First-principles data

Formula & Case & Theory & Remark & Result \\
\hline
glassy Ta3N5 & reaction Ta-N + NH3 → Ta-NH2 + H-N of one molecule with one Ta-N bond, at one 2.2 Å bond picked for a low transition state and for a low product, with the attacked Ta bonded to 6 N, and the leaving N to 3 Ta at angles of 94° and 172° to the bond, before the molecule comes & r2SCAN+rVV10 & a learned potential made the glass & partial charge of the attacked tantalum from Bader analysis 2.58 e; Bader charge on the leaving N atom -1.48 e \\
glassy Ta2O5 & reaction Ta-O + CH3OH → Ta-OCH3 + H-O of one molecule with one Ta-O bond, in the product state for one representative 2.03 Å Ta–O bond, attacked Ta initially coordinated by 6 O, leaving O by 3 Ta at 130° and 135° to that bond & r2SCAN+rVV10 & a learned potential made the glass; other bonds change too; the attacked bond doesn't fully break & partial charge of the attacked tantalum from Bader analysis 3.03 e; Bader charge on the leaving O atom -1.32 e; AIM charge on the oxygen atom from the reactant molecule -1.19 e; atoms-in-molecules (AIM) net charge of the transferred hydrogen 0.63 e \\